Computed values

clean (111) surface of iridium, surface Ir atom (bonded to H and 9 Ir; level with the adsorbate-free surface's top heavy atom; one of 2 alike) beside reacted SiH(NMe2)3 (split into C6H18N3Si (on Ir) and H (on Ir)), 0.98 nm⁻² coverage / r²SCAN on r²SCAN+rVV10 geometries (remark: other products may be lower) / Bader effective charge of iridium in the ground state -0.05 e / atoms-in-molecules (AIM) charge on Ir with the core vacancy present and its charge counted -0.20 e